Computed values

## zb-Al₀.₆₇Sc₀.₃₃N with 8.33% As on the anion sublattice, fully relaxed, single Al₃₂Sc₁₆N₄₄As₄ SQS
r2SCAN+rVV10 results
effective coordination number of As: 4.0
mean bond length of As: 2.383 Å

## amorphous InGaO_x (In/Ga = 1/1), In atom (with a share of the trapped electrons; neighbours O at 2.11, 2.15, 2.15, 2.26 and 2.47 Å; nearest metal Ga at 3.06 Å; 2.13 Å from the defect) at an O vacancy (charge 0; the missing O was bonded to 3 In and 1 Ga; nearest metals Ga at 1.6 Å, In at 2.1 Å, In at 2.3 Å, In at 2.6 Å and In at 3.2 Å)
r2SCAN results
remark: a learned potential made the glass
gain of s electrons in the atom's sphere (relative to the same atom without the defect): 0.05

## SiH₂C(CH₃)(NCH₃)₂* → SiHC(CH₃)(NCH₃)₂* + H* on the Ni/Si-terminated NiSi(010) surface (lattice parameters b < a < c)
rev-vdW-DF2 results
remark: not checked against measurements
reaction energy (each species adsorbed separately): -0.03 eV

## bcc W Σ5 (310)[001] symmetrical tilt grain boundary containing H, interstitially segregated, 1.26 solute atoms per square nanometre
PBEsol with spin–orbit coupling + Landauer transport results
remark: the same calculation in r2SCAN missed its lab check on pure metals' clean boundaries; may not be converged
specific resistance added to the clean boundary's: -0.010 fΩ m²
specific resistance: 1.23 fΩ m²
mean electron reflection probability: 49.8 %
Landauer conductance per area: 0.4044 ×10¹⁵ S/m²

## substitutional Cu on an Si site at the coincidence interface between tetragonal MoSi₂(110) and Ti(0001), one solute atom per 0.71 nm², with Ti strained 2.8% and 2.5% to fit a 4:9 surface-cell match at 0.1° rotation
PBEsol results
remark: the same calculation in r2SCAN missed its lab check; an idealized interface, with no sites tried inside the Ti; a lower structure may exist; a lower, rearranged form isn't counted; the conductor would break within itself first
Rice-Wang change in the work of separation per solute atom (negative if embrittling) (solute on the Ti fracture surface): 0.26 eV

## m-hafnium oxide, V(O)-V(O) associate, first O site 3-coordinate by Hf, mean 2.08 Å, second O site 3-coordinate by Hf, mean 2.08 Å, spin-only moments 1 μB (charge +3) and 0 μB (charge +2)
DD-r2SCAN results
remark: the pair isn't bound at some charges; such values missed their lab check
relaxation energy (charge +3, from the geometry of charge +2): 0.92 eV
Huang Rhys factor (charge +3, from the geometry of charge +2): 31
effective phonon energy (charge +3, along the +3/+2 configuration coordinate): 23 meV
relaxation energy (charge +2, from the geometry of charge +3): 1.09 eV
Huang Rhys factor (charge +2, from the geometry of charge +3): 36
effective phonon energy (charge +2, along the +3/+2 configuration coordinate): 24 meV

## vapor-phase conversion of CuI and N₂O to CuOI and N₂ via oxygen transfer
r2SCAN-D4//ωB97X-D3(BJ) results
remark: the same calculation in ωB97M-V missed its lab check on activation energies; spin-contaminated; a lower saddle may exist; a far lower saddle may exist
activation enthalpy at 298 K (from separated reactants, singlet path): 54.1 kJ/mol

## α-Al2O3 (R-3c), Ge on Al's site next to a vacancy of Al, in its lowest form at each charge
DD-r2SCAN results
remark: the spin is unsure; the supercell may bias an open shell's anisotropy; not checked against measurements
lowest principal value of the elastic dipole (positive if it expands the crystal) (charge 0): 4.1 eV
middle principal value of the elastic dipole (positive if it expands the crystal) (charge 0): 6.5 eV
highest principal value of the elastic dipole (positive if it expands the crystal) (charge 0): 9.6 eV